With r2SCAN+rVV10, we obtain for a surface O atom (bonded to 3 La, and to Al of the adsorbate; 0.7 Å below the adsorbate-free surface's top heavy atom) beside the adsorbed product of the step O-AlMe(OiPr)* + H2O → O-Al(OH)(OiPr)* + CH4 (earlier: AlMe2(OiPr) monomer binds at O-H and loses Me as CH4) on hydroxyl-terminated hexagonal La2O3(0001) with a surface OH density of 10.0 nm⁻² (coverage 0.83 per nm²) (remark: one of several forms of this termination; the surface is metastable, as it has a lower form; the product may have lower forms) a shortest O–La bond of 2.43 Å, a maximum bond distance r_max(O–La) of 2.62 Å and an O(surface)-Al(adsorbate) bond distance of 1.74 Å.